At the HSE06 level, rhombohedral LaGaO3 (R-3c) (wavelength: 589) shows a HSE06 refractive index at 589 nm of 2.06 and a double refraction at 589 nm calculated from HSE06 hybrid-functional bands of 0.042.

At the HSE06 level, Y3AlO6 (Cmc2_1) (wavelength: 589) shows a HSE06 refractive index at 589 nm of 1.86 and a double refraction at 589 nm calculated from HSE06 hybrid-functional bands of 0.017.